## trigonal Sc3In2GaN6 (space group P3m1)
PET-OMAD-S (machine-learned potential) results
elastic constant C44: 99.62 GPa
Poisson's ratio (Hill average): 0.253
longitudinal speed of sound in a polycrystal: 7.317 km/s
transverse speed of sound in a polycrystal: 4.209 km/s
elastic Debye temperature: 619.5 K

## trigonal ordered Sc0.5Ga0.5N (space group P3m1)
MACE-MPA-0 (machine-learned potential) results
elastic constant C44: 34.99 GPa
Poisson's ratio (Hill average): 0.321
longitudinal speed of sound in a polycrystal: 5.988 km/s
transverse speed of sound in a polycrystal: 3.075 km/s
elastic Debye temperature: 435.1 K

## tetragonal ordered Hf0.5Ti0.5C (space group P4/mmm)
PET-MAD-S 1.6 (machine-learned potential) results
elastic constant C44: 160.0 GPa
Poisson's ratio (Hill average): 0.186
longitudinal speed of sound in a polycrystal: 7.093 km/s
transverse speed of sound in a polycrystal: 4.406 km/s
elastic Debye temperature: 641.9 K

## face-centered cubic elemental ruthenium
PBE results
elastic constant C44: 248.9 GPa
Poisson's ratio (Hill average): 0.244
longitudinal speed of sound in a polycrystal: 6.803 km/s
transverse speed of sound in a polycrystal: 3.957 km/s
elastic Debye temperature: 544.2 K
experimental value: Ru (A3, P63/mmc): Debye temperature 580 K; Ru (P63/mmc): longitudinal speed of sound 6530 m/s; Ru (hcp, P63/mmc): Poisson's ratio 0.251, transverse speed of sound 3740 m/s